DFT results

Formula & Space group & Method & Result \\
\hline
Mn4(PO4)3 & Cc & r2SCAN+U & single-crystal elastic constant C46 2.7 GPa \\
ScNb5C6 & C2/m, no. 12 & r2SCAN & single-crystal elastic constant C46 31.1 GPa \\
ZrTaNb4 & C2/m, no. 12 & r2SCAN & single-crystal elastic constant C46 -5.6 GPa \\
HfRu3C & Pm-3m, no. 221 & r2SCAN & single-crystal elastic constant C11 560 GPa; single-crystal elastic constant C12 147 GPa; single-crystal elastic constant C44 157 GPa \\
CoMo2S4 & C2/c, no. 15 & r2SCAN & single-crystal elastic constant C11 207 GPa; single-crystal elastic constant C12 59.2 GPa; single-crystal elastic constant C13 58.1 GPa; single-crystal elastic constant C22 240 GPa; single-crystal elastic constant C23 63.3 GPa; single-crystal elastic constant C33 145 GPa \\
Sr3Mg4In4 & Immm, no. 71 & r2SCAN & single-crystal elastic constant C11 61.0 GPa; single-crystal elastic constant C12 27.7 GPa; single-crystal elastic constant C13 22.1 GPa; single-crystal elastic constant C22 56.8 GPa; single-crystal elastic constant C23 15.5 GPa; single-crystal elastic constant C33 72.9 GPa \\
Sr2Cu4AlGe3 & P-4m2, no. 115 & r2SCAN & single-crystal elastic constant C11 148 GPa; single-crystal elastic constant C12 24.0 GPa; single-crystal elastic constant C13 60.5 GPa; single-crystal elastic constant C33 122 GPa; single-crystal elastic constant C44 53.3 GPa; single-crystal elastic constant C66 37.8 GPa \\
KOH & P21/c & r2SCAN & single-crystal elastic constant C46 -1.8 GPa \\
Ti3Al5 & Pmmm, no. 47 & r2SCAN & single-crystal elastic constant C11 205 GPa; single-crystal elastic constant C12 76.7 GPa; single-crystal elastic constant C13 75.2 GPa; single-crystal elastic constant C22 201 GPa; single-crystal elastic constant C23 66.7 GPa; single-crystal elastic constant C33 216 GPa \\
C10H5FN2 & P-1, no. 2 & r2SCAN+rVV10 & single-crystal elastic constant C24 -0.1 GPa; single-crystal elastic constant C25 0.2 GPa; single-crystal elastic constant C26 0.0 GPa; single-crystal elastic constant C34 9.0 GPa; single-crystal elastic constant C35 -0.1 GPa; single-crystal elastic constant C36 1.8 GPa \\
V5Mo & Cmmm, no. 65 & r2SCAN & single-crystal elastic constant C44 24.6 GPa; single-crystal elastic constant C55 35.6 GPa; single-crystal elastic constant C66 87.2 GPa \\
CaGe2VO7 & C2, no. 5 & r2SCAN+U & single-crystal elastic constant C11 255 GPa; single-crystal elastic constant C12 101 GPa; single-crystal elastic constant C13 115 GPa; single-crystal elastic constant C22 169 GPa; single-crystal elastic constant C23 109 GPa; single-crystal elastic constant C33 222 GPa \\
Ca2AgIrO6 & P1, no. 1 & r2SCAN & single-crystal elastic constant C45 1.7 GPa; single-crystal elastic constant C46 -4.0 GPa; single-crystal elastic constant C56 -0.6 GPa \\
Ti3VC2 & Imma, no. 74 & r2SCAN & single-crystal elastic constant C11 398 GPa; single-crystal elastic constant C12 111 GPa; single-crystal elastic constant C13 97.9 GPa; single-crystal elastic constant C22 406 GPa; single-crystal elastic constant C23 75.5 GPa; single-crystal elastic constant C33 418 GPa \\
Sr8Ga2Ge & C2/m, no. 12 & r2SCAN & single-crystal elastic constant C46 1.4 GPa \\
CoMnO4 & C2/m, no. 12 & r2SCAN+U+rVV10 & single-crystal elastic constant C44 89.5 GPa; single-crystal elastic constant C55 64.8 GPa; single-crystal elastic constant C66 40.7 GPa; single-crystal elastic constant C15 -25.3 GPa; single-crystal elastic constant C25 -29.7 GPa; single-crystal elastic constant C35 -101 GPa \\
Sc3As2S & P-3m1, no. 164 & r2SCAN & single-crystal elastic constant C11 175 GPa; single-crystal elastic constant C12 46.6 GPa; single-crystal elastic constant C13 58.9 GPa; single-crystal elastic constant C33 163 GPa; single-crystal elastic constant C44 77.6 GPa; single-crystal elastic constant C14 16.6 GPa \\
V4CrGa & C2/m & r2SCAN & single-crystal elastic constant C44 61.0 GPa; single-crystal elastic constant C55 86.9 GPa; single-crystal elastic constant C66 94.3 GPa; single-crystal elastic constant C15 -9.5 GPa; single-crystal elastic constant C25 -6.0 GPa; single-crystal elastic constant C35 0.4 GPa \\
ordered W0.5Mo0.5Rh & Pmm2, no. 25 & r2SCAN & single-crystal elastic constant C44 118 GPa; single-crystal elastic constant C55 120 GPa; single-crystal elastic constant C66 142 GPa \\
CsBr3 & Pnma & r2SCAN+rVV10 & single-crystal elastic constant C11 17.6 GPa; single-crystal elastic constant C12 5.6 GPa; single-crystal elastic constant C13 15.7 GPa; single-crystal elastic constant C22 21.3 GPa; single-crystal elastic constant C23 4.7 GPa; single-crystal elastic constant C33 20.8 GPa \\
LiMoS2 & P-1, no. 2 & r2SCAN & single-crystal elastic constant C24 -2.5 GPa; single-crystal elastic constant C25 -3.7 GPa; single-crystal elastic constant C26 -0.8 GPa; single-crystal elastic constant C34 -1.0 GPa; single-crystal elastic constant C35 2.5 GPa; single-crystal elastic constant C36 0.9 GPa \\
Sr4Ru3O10 & I4/mmm & r2SCAN & single-crystal elastic constant C11 341 GPa; single-crystal elastic constant C12 81.1 GPa; single-crystal elastic constant C13 83.1 GPa; single-crystal elastic constant C33 311 GPa; single-crystal elastic constant C44 69.6 GPa; single-crystal elastic constant C66 68.7 GPa \\
Co4BP3 & Pm & r2SCAN & single-crystal elastic constant C46 7.2 GPa \\
strontium boroarsenate (SrBAsO5) & P3_121, no. 152 & r2SCAN & single-crystal elastic constant C11 156 GPa; single-crystal elastic constant C12 62.2 GPa; single-crystal elastic constant C13 39.7 GPa; single-crystal elastic constant C33 241 GPa; single-crystal elastic constant C44 46.2 GPa; single-crystal elastic constant C14 -5.3 GPa \\